First-principles data

Within HSEsol+SOC, monoclinic SrCaZnTeO6 [Cm] is found to have an incompressibility of 151 GPa. Within PBEsol, Ti2NbWN2 [P4mm] is found to have an incompressibility of 233 GPa. NbMoN [P4/nmm] was studied in HSE06, where its incompressibility equals 323 GPa. Within MACE-MPA-0+D3(BJ) (machine-learned potential), monoclinic InGa3Sb4 [Pm] is found to have an incompressibility of 52 GPa. orthorhombic Gd2Mn2Si5Ge [Amm2] was studied in PBEsol, where its incompressibility equals 117 GPa. cubic MgScCu4 [F-43m] was studied in PBEsol, where its incompressibility equals 116 GPa. Within PET-OMAD-S (machine-learned potential), orthorhombic MgY2O4 [Imma] is found to have an incompressibility of 129 GPa. Within PBEsol, tetragonal Pt3ZnGa2 [P4/mmm] is found to have an incompressibility of 195 GPa. trigonal InB2P2Sb [P3m1] was studied in PBEsol, where its incompressibility equals 90 GPa. Within SevenNet-0 (machine-learned potential), Cd2Zn2TeS3 [Cm] is found to have an incompressibility of 52 GPa. Within PBEsol, MgSc3Ag2 [P4/mmm] is found to have an incompressibility of 68 GPa. Within PET-MAD-S 1.6+D3(BJ) (machine-learned potential), tetragonal Ba4Se3Te [I4/mmm] is found to have an incompressibility of 38 GPa. Within PBEsol, rhombohedral SrTiN2 [R-3m] is found to have an incompressibility of 173 GPa. Within rVV10, monoclinic PdNb2S4Te2 [C2/m] is found to have an incompressibility of 38 GPa. Within PBEsol, tetragonal LaRhAl4Si2 [P4/mmm] is found to have an incompressibility of 107 GPa. orthorhombic Al4GaP4As [Imm2] was studied in PET-OMat-S (machine-learned potential), where its incompressibility equals 78 GPa. Within PBEsol, tetragonal Mg2YPt2 [I4/mmm] is found to have an incompressibility of 99 GPa. Mo2PtCo [Pmm2] was studied in HSE06, where its incompressibility equals 299 GPa. tetragonal Ru2CuAl [P4/mmm] was studied in PET-OMAD-S (machine-learned potential), where its incompressibility equals 216 GPa. monoclinic BaNbSbO6 [Cm] was studied in HISS, where its incompressibility equals 93 GPa. Cd5STe2Se2 [P1] was studied in Stillinger-Weber (force field), where its incompressibility equals 50 GPa. monoclinic ZnCuAg4 [C2/m] was studied in PET-MAD-S 1.6 (machine-learned potential), where its incompressibility equals 95 GPa. Within PET-MAD-S 1.6 (machine-learned potential), monoclinic Y3ScAl4Ge4 [Cm] is found to have an incompressibility of 84 GPa. Within PBEsol, Sc2O2ClBr [P4mm] is found to have an incompressibility of 33 GPa.